{"formula": "Si(100)-(2×1), with one H on each dimer atom", "case": "etch step (*Si)2(*SiH)SiF + HF(g) → (*Si)2SiF2 + *SiH2 (HF breaking the Si-Si dimer bond; biaxially strained by +2%), 1.23 nm² cell", "xc": "transition-state theory on rev-vdW-DF2//r2SCAN+rVV10", "remark": "r2SCAN+rVV10 missed its lab check on barriers", "log10 of the rate of crossing the barrier in s⁻¹ (from the gas at 1 Torr, per free site, 25 °C)": -13.6, "log10 of the rate of crossing the barrier in s⁻¹ (from the gas at 1 Torr, per free site, 250 °C)": -6.4, "log10 of the rate of crossing the barrier in s⁻¹ (from the gas at 1 Torr, per free site, 600 °C)": -2.4, "log10 of the rate constant of crossing the barrier in s⁻¹ (from the adsorbed state, 25 °C)": -9.6, "log10 of the rate constant of crossing the barrier in s⁻¹ (from the adsorbed state, 250 °C)": -0.1, "log10 of the rate constant of crossing the barrier in s⁻¹ (from the adsorbed state, 600 °C)": 4.9}
{"formula": "a-SiO2 with 4.1 F atoms/nm²", "case": "etch step (*O)2SiF2 + H(g) → (*O)SiHF2 + *O• (H• breaking the Si-O back bond, from the Si side), site with one Si having initial d(Si–F) = 1.56, 1.58 Å and d(Si–O) = 1.60, 1.61 Å, breaking the 1.60 Å bond, cell area 1.45 nm²", "xc": "transition-state theory on HSE06-D3(BJ)//r2SCAN+rVV10 with a ωB97M-V cluster correction", "remark": "r2SCAN+rVV10 missed its lab check on barriers; a lower path may exist; one patch of a glass that a learned potential made; one site of one small amorphous model; semilocal DFT tends to lower or remove radicals' barriers; the surface is metastable, as it has a lower form", "log10 of the rate of crossing the barrier in s⁻¹ (from the gas at 1 Torr, per free site, 25 °C)": -41.3, "log10 of the rate of crossing the barrier in s⁻¹ (from the gas at 1 Torr, per free site, 250 °C)": -21.2, "log10 of the rate of crossing the barrier in s⁻¹ (from the gas at 1 Torr, per free site, 600 °C)": -10.6}
{"formula": "otherwise H-passivated Si(110) surface", "case": "reaction GeH4(g) → GeH3* + H* (dissociative adsorption) at two bonded surface atoms (bare Ge and bare Ge), slab model with a 1.25 nm² lateral cell", "xc": "transition-state theory on RPBE//r2SCAN+rVV10", "remark": "r2SCAN+rVV10 missed its lab check on barriers", "log10 of the rate of crossing the barrier in s⁻¹ (from the gas at 1 Torr, per free site, 400 °C)": -4.7, "log10 of the rate of crossing the barrier in s⁻¹ (from the gas at 1 Torr, per free site, 600 °C)": -2.9, "log10 of the rate of crossing the barrier in s⁻¹ (from the gas at 1 Torr, per free site, 800 °C)": -1.7, "log10 of the rate of crossing the barrier in s⁻¹ (from the gas at 1 Torr, per free site, 1000 °C)": -0.8}
{"formula": "β-Si3N4(0001) with surface group densities of 6.0 nm⁻² for OH and 6.0 nm⁻² for NH", "case": "etch step (*N)2(*NH)SiF + H2O(g) → (*N)2SiF(OH)···*NH2 (H2O adding across the Si-N back bond (to *NH)), simulation box with 1.50 nm² in-plane area", "xc": "transition-state theory on HSE06-D3(BJ)//r2SCAN+rVV10 with a ωB97M-V cluster correction", "remark": "r2SCAN+rVV10 missed its lab check on barriers; the surface is metastable, as it has a lower form", "log10 of the rate of crossing the barrier in s⁻¹ (from the gas at 1 Torr, per free site, 25 °C)": -22.1, "log10 of the rate of crossing the barrier in s⁻¹ (from the gas at 1 Torr, per free site, 250 °C)": -11.8, "log10 of the rate of crossing the barrier in s⁻¹ (from the gas at 1 Torr, per free site, 600 °C)": -6.2, "log10 of the rate constant of crossing the barrier in s⁻¹ (from the adsorbed state, 25 °C)": -19.6, "log10 of the rate constant of crossing the barrier in s⁻¹ (from the adsorbed state, 250 °C)": -6.0, "log10 of the rate constant of crossing the barrier in s⁻¹ (from the adsorbed state, 600 °C)": 1.2}